Calculated properties

When a Br atom (in Br2HHfO; bonded to Hf, and to Hf of the surface; one of 2 alike) of the adsorbed product of the step O-HfBr3* + H2O → O-HfBr2(OH)* + HBr (earlier: HfBr4 binds at O-H and loses Br as HBr) on hydroxylated monoclinic HfO2(-111), with 2.3 terminal OH and 2.3 bridging OH per nm² (coverage 0.76 per nm²) is calculated with r²SCAN+rVV10 (remark: the product may have lower forms), the bromine–hafnium bond length is 2.74 angstrom, the r(Br_ads–Hf_surf) is 2.95 angstrom and the height above the topmost non-hydrogen atom of the adsorbate-free surface is 1.1 angstrom.